crystal; symmetry; system; functional; remark; result
wurtzite GaN; P63mc; interstitial Pt, in its lowest form at each charge; hybrid DFT (HSE06); not checked against measurements; "algebraically smallest eigenvalue of P_ij, the elastic dipole tensor, in the +2 charge state with E_F at the valence-band edge (positive if the crystal expands) 25.8 eV; P_2 (principal elastic dipole components ordered P_1 ≤ P_2 ≤ P_3, positive = expansive), q = +2, E_F = E_VBM 28.3 eV; largest eigenvalue of the defect force-dipole tensor at charge +2, with the Fermi level at the valence band edge (positive when the defect expands the lattice) 31.8 eV"
wurtzite AlN; P63mc; interstitial H next to interstitial H, in its lowest form at each charge; hybrid DFT (HSE06); "the pair may not be bound; not checked against measurements"; "algebraically smallest eigenvalue of P_ij, the elastic dipole tensor, in the -2 charge state with E_F at the valence-band edge (positive if the crystal expands) 3.5 eV; P_2 (principal elastic dipole components ordered P_1 ≤ P_2 ≤ P_3, positive = expansive), q = -2, E_F = E_VBM 15.4 eV; largest eigenvalue of the defect force-dipole tensor at charge -2, with the Fermi level at the valence band edge (positive when the defect expands the lattice) 15.4 eV"
4H-SiC; -; F at the C position neighboring a C-site vacancy, energetically preferred configuration in each charge state; DFT (r2SCAN); not checked against measurements; "P_min (q = 0), lowest principal value of the elastic dipole tensor P_ij (P > 0 for expansion) -13.5 eV; P_2 (q = 0), elastic dipole tensor eigenvalue with P_1 ≤ P_2 ≤ P_3 (positive for expansion) 12.8 eV; highest principal component of the elastic dipole tensor, P_max (charge state 0, positive for expansion of the host) 19.1 eV"
hexagonal La2O3; #164; Si interstitial defect, lowest-energy structure on the migration pathway; DFT (r2SCAN); "a rival form or path lies close; not checked against measurements"; "P_min (q = 0), lowest principal value of the elastic dipole tensor P_ij (P > 0 for expansion) 16.0 eV; P_2 (q = 0), elastic dipole tensor eigenvalue with P_1 ≤ P_2 ≤ P_3 (positive for expansion) 19.8 eV; highest principal component of the elastic dipole tensor, P_max (charge state 0, positive for expansion of the host) 27.1 eV"
zinc-blende GaP; F-43m; interstitial P, in its lowest form at each charge; DFT (r2SCAN); not checked against measurements; "algebraically smallest eigenvalue of P_ij, the elastic dipole tensor, in the -1 charge state with E_F at the valence-band edge (positive if the crystal expands) 8.1 eV; P_2 (principal elastic dipole components ordered P_1 ≤ P_2 ≤ P_3, positive = expansive), q = -1, E_F = E_VBM 11.2 eV; largest eigenvalue of the defect force-dipole tensor at charge -1, with the Fermi level at the valence band edge (positive when the defect expands the lattice) 18.2 eV"
β-Si3N4; -; H interstitial defect, energetically preferred configuration in each charge state; DFT (r2SCAN); not checked against measurements; "algebraically smallest eigenvalue of P_ij, the elastic dipole tensor, in the +1 charge state with E_F at the valence-band edge (positive if the crystal expands) 1.5 eV; P_2 (principal elastic dipole components ordered P_1 ≤ P_2 ≤ P_3, positive = expansive), q = +1, E_F = E_VBM 4.0 eV; largest eigenvalue of the defect force-dipole tensor at charge +1, with the Fermi level at the valence band edge (positive when the defect expands the lattice) 4.0 eV"
L12 Al3Sc; -; Si at the Al position; DFT (r2SCAN); not checked against measurements; "lowest principal elastic dipole moment (positive sign: defect expands the lattice) -2.6 eV; median of the three elastic dipole tensor eigenvalues (positive when the crystal tends to expand) -2.6 eV; P_1 (elastic dipole principal values ordered P_1 ≥ P_2 ≥ P_3, positive for dilatation of the crystal) -1.3 eV"
α-quartz SiO2; -; Se at the O position, energetically preferred configuration in each charge state; DFT (r2SCAN); not checked against measurements; "P_min (q = 0), lowest principal value of the elastic dipole tensor P_ij (P > 0 for expansion) 3.5 eV; P_2 (q = 0), elastic dipole tensor eigenvalue with P_1 ≤ P_2 ≤ P_3 (positive for expansion) 5.1 eV; highest principal component of the elastic dipole tensor, P_max (charge state 0, positive for expansion of the host) 13.0 eV"